DFT results

## Ga₂TiZr (Pmmm, no. 47)
r2SCAN results
states at the Fermi level per eV per atom of its element (Zr 4d): 0.73
states at the Fermi level per eV per atom of its element (Ti 3d): 1.09
states at the Fermi level per eV per atom of its element (Ga 4s): 0.029
states at the Fermi level per eV per atom of its element (Ga 4p): 0.17

## Nb2PtAl (P4/mmm)
r2SCAN results
width of hyperbolic range: 0.00 eV
mean interband ε2 from 800 to 2500 nm: 53

## SrRu2Al2B (P4/mmm)
r2SCAN results
quadrupole coupling size (Ru): 86.7 MHz
highest NQR line (Ru): 24.5 MHz
field gradient Vzz (Al): -0.47 ×10²¹ V/m²
field gradient's asymmetry (Al): 0.00
quadrupole coupling size (Al): 1.67 MHz
highest NQR line (Al): 0.500 MHz

## ludwigite-type Ni₂CrO₅B
r2SCAN+U results
nearest neighbours (B–O): 1.37 Å
nearest neighbours (Cr–O): 1.96 Å
nearest neighbours (Ni–O): 1.96 Å

## AcMnTlBr₆ (P3̄1c, no. 163)
r2SCAN+U+rVV10 results
sizes of spin moments (with spin-orbit coupling, Mn): 4.57 μB

## PbS2O3 (Pbca)
r2SCAN+rVV10 results
shear modulus: 20.1 GPa
Young's modulus: 52.1 GPa
Poisson ratio: 0.30
density: 5.39 g/cm³
hydrostatic bulk modulus: 42.7 GPa
universal anisotropy index: 1.1
experiment: density 5.18 g/cm³ (298 K)

## Na3AgO2 (Ibam)
r2SCAN + spin-orbit coupling results
valence spin splitting: 0.00 meV
valence spin splitting coefficient α: 0.00 eV Å
conduction spin splitting: 0.00 meV
conduction spin splitting coefficient α: 0.00 eV Å

## LuBa₃B₉O₁₈ (P6₃/m, no. 176)
r2SCAN results
shear modulus: 32.4 GPa
Young's modulus: 82.2 GPa
Poisson ratio: 0.27
density: 4.30 g/cm³
hydrostatic bulk modulus: 50.5 GPa
universal anisotropy index: 1.9

## Pt₂ZrCa (P4/mmm, no. 123)
r2SCAN results
quadrupole coupling size (Zr): 18.1 MHz
highest NQR line (Zr): 5.44 MHz

## ZnAgAmP₂ (P3m1, no. 156)
r2SCAN results
absorption of a small sphere in water (400 to 700 nm): 9.6 μm²/μm³
absorption of a small sphere in water (700 to 1350 nm): 7.8 μm²/μm³

## Mg4Rh2In3 (C2/m)
r2SCAN results
elastic constant (C44): 47.3 GPa
elastic constant (C55): 21.4 GPa
elastic constant (C66): 42.4 GPa
elastic constant (C15): -16.1 GPa
elastic constant (C25): 0.6 GPa
elastic constant (C35): -9.8 GPa

## Cu₆Eu₂P₅ (I4/mmm, no. 139)
r2SCAN results
states at the Fermi level per eV per atom of its element (Eu 5d): 0.15
states at the Fermi level per eV per atom of its element (Eu 4f): 0.47
states at the Fermi level per eV per atom of its element (Cu 3d): 0.080
states at the Fermi level per eV per atom of its element (P 3p): 0.20

## AgSn₄P₆O₂₄ (P1̄, no. 2)
HSE06 results
sizes of the largest moments within atomic spheres (Ag): 0.51 μB
sizes of the largest moments within atomic spheres (O): 0.11 μB

## LaMgPd2Zn (I-4m2)
r2SCAN results
shear modulus: 19.2 GPa
Young's modulus: 53.7 GPa
Poisson ratio: 0.39
density: 7.24 g/cm³
hydrostatic bulk modulus: 84.2 GPa
universal anisotropy index: 0.09

## IrNiV (Cm, no. 8)
r2SCAN results
resistivity times mean free path along worst axis: 19.9 ×10⁻¹⁶ Ω m²

## Ta4Co3 (P6/mmm)
r2SCAN results
log moment slope with log volume: 3.43
hydrostatic bulk modulus: 216 GPa

## C₃H₇N₁₁O₂ (Cc, no. 9)
r2SCAN+rVV10 shifted to the HSE06 gap results
calculated onset above band gap: 0.12 eV
onset of direct absorption at 10 per μm: 2.43 eV
direct absorption at 589 nm: 0.00 per μm
efficiency of an ideal solar cell 0.5 μm thick by direct absorption: 9.7 %

## Ga₃PtBa (I4mm, no. 107)
r2SCAN results
interband ε2 (0.5 eV): 49
interband ε2 (0.75 eV): 37
interband ε2 (1 eV): 32
interband ε2 (1.25 eV): 38
interband ε2 (1.5 eV): 32
interband ε2 (2 eV): 15

## NbSe2 (R-3m)
r2SCAN+rVV10 results
permittivity at 633 nm (ε1): 0.92
permittivity at 633 nm (ε2): 4.0

## Fe₄WTa (F4̄3m, no. 216)
r2SCAN results
electrons per atom (filled shells, Ta 5d): 4.1
band centre from the Fermi level (filled shells, Ta 5d): -2.59 eV
electrons per atom (filled shells, W 5d): 5.1
band centre from the Fermi level (filled shells, W 5d): -2.41 eV
electrons per atom (filled shells, Fe 3d): 6.7
band centre from the Fermi level (filled shells, Fe 3d): -2.76 eV

## Mo₆V₂Ti (C2/m, no. 12)
r2SCAN results
field gradient Vzz (Ti): 0.47 ×10²¹ V/m²
field gradient's asymmetry (Ti): 0.46
quadrupole coupling size (Ti): 2.82 MHz
highest NQR line (Ti): 0.591 MHz
field gradient Vzz (V): 0.61 ×10²¹ V/m²
field gradient's asymmetry (V): 0.87

## In₂IrSc₃ (Cmmm, no. 65)
r2SCAN results
states at the Fermi level per eV per atom of its element (Sc 3d): 0.57
states at the Fermi level per eV per atom of its element (Ir 5d): 0.45
states at the Fermi level per eV per atom of its element (In 5s): 0.034
states at the Fermi level per eV per atom of its element (In 5p): 0.26

## Ti₃GeO₇ (P2₁/m, no. 11)
r2SCAN + spin-orbit coupling results
valence spin splitting: 0.00 meV
valence spin splitting coefficient α: 0.00 eV Å
conduction spin splitting: 0.00 meV
conduction spin splitting coefficient α: 0.00 eV Å

## Al₂Ba₂Ge₂P (C2/m, no. 12)
r2SCAN results
mean Bader charge (Ba): 1.31 e
mean Bader charge (Al): 1.70 e
mean Bader charge (Ge): -2.00 e
mean Bader charge (P): -2.02 e

## Na2LiInP2 (Ibam)
r2SCAN results
distance to the next valence band: 0.07 eV

## Sr2MnPtO6 (I4/m)
r2SCAN+U results
electrons per atom (filled shells, Mn 3d): 4.8
band centre from the Fermi level (filled shells, Mn 3d): -4.34 eV
electrons per atom (filled shells, Pt 5d): 7.5
band centre from the Fermi level (filled shells, Pt 5d): -4.21 eV
electrons per atom (filled shells, O 2p): 5.1
band centre from the Fermi level (filled shells, O 2p): -3.03 eV

## layered double perovskite Co₂LaBaO₆
r2SCAN+U results
electrons per atom (filled shells, Ba 5p): 5.9
band centre from the Fermi level (filled shells, Ba 5p): -10.70 eV
electrons per atom (filled shells, La 5d): 1.1
band centre from the Fermi level (filled shells, La 5d): -2.92 eV
electrons per atom (filled shells, La 4f): 0.2
band centre from the Fermi level (filled shells, La 4f): -1.95 eV

## Zn₄CaSr (Imm2, no. 44)
r2SCAN results
field gradient Vzz (Sr): 3.07 ×10²¹ V/m²
field gradient's asymmetry (Sr): 0.07
quadrupole coupling size (Sr): 22.6 MHz
highest NQR line (Sr): 3.77 MHz
field gradient Vzz (Ca): 0.85 ×10²¹ V/m²
field gradient's asymmetry (Ca): 0.21

## AlRu₃Ti₂ (P4/mmm, no. 123)
r2SCAN results
quadrupole coupling size (Al): 2.63 MHz
highest NQR line (Al): 0.790 MHz

## Ga₃Ni₂Mg₂ (C2/m, no. 12)
r2SCAN results
absorption of a small sphere in water (400 to 700 nm): 15 μm²/μm³
absorption of a small sphere in water (700 to 1350 nm): 5.6 μm²/μm³

## VMoNi4 (C2/m)
r2SCAN results
formation energy: -0.14 eV/atom

## FeNiPt (Cm)
r2SCAN results
volume: 12.8 Å³/atom